Simulation summary

| crystal | space group | case | method | density of states within about 0.4 eV of the Fermi level [states/eV per atom] | spin polarisation near the Fermi level [%] | net spin moment of the cell [μB] | largest spin moment on one atom [μB] |
|---|---|---|---|---|---|---|---|
| YFeB | P4/nmm, tetragonal | neutral Y<sub>Fe</sub>, 24-atom cell | HISS | 0.345 | 6.90 | 13.76 | 2.755 |